First-principles data

* unsupported 8-cation-layer ZrO2 (011) slab cleaved from the monoclinic P21/c phase, each face losing 3 O per 38 Å² and gaining 2 F for every O lost: r²SCAN+rVV10 (remark: not checked against measurements) mean bond length of F bound to 4 cations (inside the film) 2.42 Å, mean Bader charge of F bound to 4 cations (inside the film) -0.82 e